Simulation summary

r2SCAN ΔSCF run on low-density a-InGaZnO₄ (ρ = 4.75 g/cm³), O atom (neighbours Ga at 1.79 Å (which has 4 O), Ga at 1.80 Å (3 O); 2.81 Å from the defect) at an O vacancy holding one H (charge -1; as H on metal; the missing O was bonded to 2 In, 1 Ga and 1 Zn; nearest metals Ga at 1.7 Å, Zn at 2.6 Å, In at 2.6 Å, In at 3.0 Å and Zn at 3.4 Å) (remark: not checked against measurements; a learned potential made the glass; it may ionize in a larger cell; metals trap two of the electrons, and in HSE06 such forms are almost never as stable as charge +1; includes a lasting rearrangement of the glass; without the cell's charged background, about 0.2 eV higher per unit of positive charge) finished: XPS chemical shift ΔE_b of the O 1s level relative to its mean in the defect-free film = -0.62 eV